Simulation summary

r²SCAN + SOC predicts that manganese gold gallium nitride (Mn4AuGaN2) (P-6m2) has a m_orb(Au) for M ∥ a of 0.015 μ_B, a m_orb(Ga) for M ∥ a of -0.001 μ_B, a m_orb(N) for M ∥ a of -0.001 μ_B, a μ_orb of Au (spins ∥ [120]) of 0.009 μ_B, a μ_orb of Ga (spins ∥ [120]) of -0.002 μ_B and a μ_orb of N (spins ∥ [120]) of 0.003 μ_B.
r²SCAN + SOC predicts that NbFe2Ni9 (P4/mmm) has a Fe orbital moment for magnetization along the c axis of 0.055 μ_B and a m_orb(Fe) for M ∥ a of 0.054 μ_B.
r²SCAN + SOC gives MnAu4Al (C2/m) a μ_orb of Mn (spins ∥ [301]) of 0.004 μ_B and a Mn orbital magnetic moment (spin quantization axis along b) of 0.000 μ_B.
r²SCAN + SOC gives the Fe-Pd-Ag compound FePd6Ag (P4/mmm) a Fe orbital moment for magnetization along the c axis of 0.069 μ_B and a m_orb(Fe) for M ∥ a of 0.061 μ_B.
r²SCAN + SOC gives V2FePt8 (C2/m) a μ_orb of V (spins ∥ [3 0 −1]) of 0.068 μ_B, a μ_orb of Fe (spins ∥ [3 0 −1]) of 0.084 μ_B and a Fe orbital magnetic moment (spin quantization axis along b) of 0.078 μ_B.
r²SCAN + SOC gives FeCoZn2 (P4mm) a Fe orbital moment for magnetization along the c axis of 0.062 μ_B and a m_orb(Fe) for M ∥ a of 0.056 μ_B.
r²SCAN + SOC predicts that strontium manganese titanium oxide (Sr4MnTiO8) (Cmmm) has an orbital contribution to the Mn magnetic moment with spins oriented along [0.22 1 0] of -0.015 μ_B and a Mn orbital moment for magnetization along the c axis of -0.013 μ_B.
r²SCAN + SOC gives V2Fe4Al3 (P-3m1) an orbital contribution to the V magnetic moment with spins oriented along [0.50 1 −0.84] of -0.001 μ_B.
r²SCAN + SOC predicts that manganese nickel phosphide (MnNiP2) (Pmc21) has a m_orb(Mn) for M ∥ a of 0.008 μ_B and a Mn orbital magnetic moment (spin quantization axis along b) of 0.009 μ_B.
r²SCAN + SOC gives niobium technetium oxide (NbTcO4) (I41md) a Nb orbital moment for magnetization along the c axis of -0.003 μ_B, a Tc orbital moment for magnetization along the c axis of -0.024 μ_B, a m_orb(Nb) for M ∥ a of -0.005 μ_B and a m_orb(Tc) for M ∥ a of -0.012 μ_B.
r²SCAN + SOC gives the Cr-Pd-Al compound CrPd6Al (Cmmm) a Cr orbital magnetic moment (spin quantization axis along b) of 0.012 μ_B and a m_orb(Cr) for M ∥ a of 0.016 μ_B.
r²SCAN + SOC gives the Ni-Pt compound Ni3Pt (Imm2) a Pt orbital moment for magnetization along the c axis of 0.087 μ_B and a Pt orbital magnetic moment (spin quantization axis along b) of 0.082 μ_B.
r²SCAN + SOC predicts that Na4MnCr3Se8 (R-3m) has a Mn orbital moment for magnetization along the c axis of 0.019 μ_B, a Cr orbital moment for magnetization along the c axis of 0.002 μ_B, a m_orb(Mn) for M ∥ a of 0.016 μ_B and a m_orb(Cr) for M ∥ a of -0.001 μ_B.
r²SCAN + SOC gives MnAu (P4/mmm) a Mn orbital moment for magnetization along the c axis of 0.011 μ_B and a m_orb(Mn) for M ∥ a of -0.008 μ_B.
r²SCAN + SOC predicts that calcium manganese copper germanide (CaMnCuGe2) (I-4m2) has a Mn orbital moment for magnetization along the c axis of 0.013 μ_B and a m_orb(Mn) for M ∥ a of 0.012 μ_B.
r²SCAN + SOC gives the Zr-Co-Ir-In compound ZrCoIrIn (F-43m) a Co orbital moment for magnetization along the c axis of 0.044 μ_B, an Ir orbital moment for magnetization along the c axis of 0.036 μ_B, a m_orb(Co) for M ∥ a of 0.046 μ_B and a m_orb(Ir) for M ∥ a of 0.017 μ_B.
r²SCAN + SOC predicts that Ni2CoGa (I4/mmm) has a Ni orbital moment for magnetization along the c axis of 0.020 μ_B, a Ga orbital moment for magnetization along the c axis of -0.002 μ_B and a m_orb(Ga) for M ∥ a of 0.000 μ_B.
r²SCAN + SOC predicts that K2Mn(SeO3)2 (R-3m) has a μ_orb of Mn (spins ∥ [1 2 −3]) of 0.002 μ_B and a m_orb(Mn) for M ∥ a of 0.002 μ_B.
r²SCAN + SOC predicts that FeCoSb4 (P2/m) has a μ_orb of Fe (spins ∥ [102]) of 0.054 μ_B, a μ_orb of Co (spins ∥ [102]) of 0.063 μ_B and a Fe orbital magnetic moment (spin quantization axis along b) of 0.048 μ_B.
r²SCAN + SOC gives Ca4MnTa3N8 (R-3m) a Mn orbital moment for magnetization along the c axis of -0.001 μ_B and a μ_orb of Mn (spins ∥ [210]) of -0.007 μ_B.
r²SCAN + SOC predicts that the La-Fe-Al compound LaFe2Al (R3m) has a La orbital moment for magnetization along the c axis of -0.013 μ_B, an Al orbital moment for magnetization along the c axis of -0.004 μ_B, a m_orb(La) for M ∥ a of -0.014 μ_B and a m_orb(Al) for M ∥ a of -0.002 μ_B.
r²SCAN + SOC gives the Ta-Nb-Cr-Mn compound TaNbCrMn (P4mm) a m_orb(Cr) for M ∥ a of -0.010 μ_B and a m_orb(Mn) for M ∥ a of 0.012 μ_B.
r²SCAN + SOC predicts that SrMn(PO4)2 (C2/m) has an orbital contribution to the Mn magnetic moment with spins oriented along [−0.37 0.09 1] of -0.016 μ_B and an orbital contribution to the Mn magnetic moment with spins oriented along [1 −0.61 0.52] of -0.016 μ_B.
r²SCAN + SOC predicts that MnFe2 (Immm) has a m_orb(Mn) for M ∥ a of 0.010 μ_B, a m_orb(Fe) for M ∥ a of 0.049 μ_B, a Mn orbital moment for magnetization along the c axis of 0.007 μ_B and a Fe orbital moment for magnetization along the c axis of 0.049 μ_B.